r²SCAN predicts that a Ga atom (neighbours O at 1.88, 1.90, 1.91 and 2.03 Å; H at 1.67 Å; nearest metal In at 2.94 Å; 1.67 Å from the defect) at an O vacancy with one H 2.1 Å away (charge -1; as H on metal; the missing O was bonded to 1 In and 2 Ga; the metals nearest to the vacant site are Ga at 1.4 Å, In at 1.7 Å, Ga at 2.5 Å, Ga at 3.4 Å and Ga at 3.4 Å) in indium gallium oxide (amorphous, 1 In per 1 Ga) (remark: not checked against measurements; a learned potential made the glass; the structure isn't a minimum in HSE06; metals trap two of the electrons, and in HSE06 such forms are almost never as stable as charge +1; without the cell's charged background, about 0.2 eV higher per unit of positive charge; with the core hole its sign may differ) has an initial-state chemical shift of the Ga 1s binding energy from its mean in the defect-free film of -0.40 eV and an initial-state ΔBE(Ga 1s) vs. the same atom without the defect of -0.39 eV.
RPBE on rescaled PBEsol geometries predicts that the Ru impurity on the (111) surface of iridium (Ir) (Fm3̄m) (close-packed B step (triangular riser) of the non-reconstructed (332) vicinal face, 12.5 Å terrace width, Ru line density 1 per 8.1 Å of step) (remark: the same calculation in r2SCAN+rVV10 missed its lab check) has an energy gain on moving from the preferred terrace site to the preferred step site (positive if more stable at the step) of 0.12 eV, a change in step energy per unit length on moving Ru from the terrace to the step of -15 meV/Å, a log10 enrichment factor of the preferred step site over the preferred terrace site from dilute-limit Boltzmann statistics at 25 °C of 2.0, a log10 enrichment factor of the preferred step site over the preferred terrace site from dilute-limit Boltzmann statistics at 200 °C of 1.3 and a log10 enrichment factor of the preferred step site over the preferred terrace site from dilute-limit Boltzmann statistics at 400 °C of 0.9.
HSE06 predicts that Si on Zr's site next to Sr on Zr's site in monoclinic ZrO2 (P21/c) (charge -1, spin 1/2, about C1 symmetry, nucleus: Zr with 7 O at 2.07 to 2.28 Å, 2.17 Å from the atom with the most spin) (remark: this charge is never the stable one; the isotropic part lacks core polarization) has an axial hyperfine parameter b of ⁹¹Zr (defined by A∥ = a + 2b) of -1.55 MHz.
r²SCAN gives an O atom (neighbours Ga at 1.91 Å (which has 5 O), Zn at 1.92 Å (5 O), Ga at 2.07 Å (5 O), Zn at 2.13 Å (5 O); 3.68 Å from the defect) at an O vacancy (charge 0; the missing O was bonded to 3 Ga; nearest metals Ga at 1.6 Å, Ga at 1.7 Å, Ga at 2.1 Å, Zn at 2.8 Å and Ga at 3.0 Å) in gallium zinc oxide (amorphous, 5 Ga per 1 Zn) (remark: not checked against measurements; a learned potential made the glass; with the core hole its sign may differ) an initial-state chemical shift of the O 1s binding energy from its mean in the defect-free film of -1.01 eV and an initial-state ΔBE(O 1s) vs. the same atom without the defect of -0.38 eV.
HSE06 on r2SCAN+rVV10 geometries predicts that Tb-doped tetragonal (P42/nmc) ZrO₂ with Tb on 12.5% of cation sites and compensating vacancies on 3.12% of O sites (fully relaxed, single Zr₂₈Tb₄O₆₂ SQS) (remark: not checked against measurements; 4f levels left out) has a computed band gap (counting any defect levels) of 5.57 eV.
LAK on r2SCAN geometries gives Fd-3m Ge_(1−x)Zn_x with x = 0.781% (3.4×10²⁰ substitutional Zn atoms per cm³) (neutral dopants on a regular lattice, r2SCAN cell of the dopant-free crystal, SOC off, L valley used for the CBM) (remark: the same calculation in HSE06 missed its lab check) a computed bandgap shift of the undoped host with the same number of holes and a uniform compensating background of 0.003 eV, an increase in the absorption threshold energy on adding the same number of holes to the undoped host in jellium of 0.581 eV, an optical mass m_opt with the acceptors replaced by host atoms and jellium at the same hole count of 0.297 m0 and an unscreened plasma energy of the pristine host with as many holes and a uniform compensating background charge of 1.78 eV.
r2SCAN with HSE06 band edges predicts that Ni on Ge's site in alpha-quartz GeO2 (P3121) (in the growth that favours it most, with chemical potentials relative to the elements of -1.58 eV for Ni and -3.08 eV for Ge) (remark: not checked against measurements) has an energy of formation for net charge +3 with the electron chemical potential at the VBM of -0.73 eV, an energy of formation for net charge +1 with the electron chemical potential at the VBM of 2.09 eV, an energy of formation for net charge 0 with the electron chemical potential at the VBM of 3.33 eV, an energy of formation for net charge -1 with the electron chemical potential at the VBM of 5.96 eV, an energy of formation for net charge -2 with the electron chemical potential at the VBM of 10.99 eV and a formation energy (E_F = E_g/2) of 3.21 eV.
RPBE on rescaled r2SCAN geometries gives cleavage through a sheet of Te on Ru sites in the (0001) plane of Ru (P63/mmc) (3.95 Te per nm² or 1 per 4 primitive cells of the plane, neutral cell, cut between atomic planes 2.13 Å apart) (remark: the same calculation in r2SCAN missed its lab check) a change in relaxed ideal work of fracture per Te atom (energy at the new surface minus that in the bulk, negative if embrittling) of -2.74 eV and a relative change in relaxed W_sep vs. the pure crystal of -34.8 %.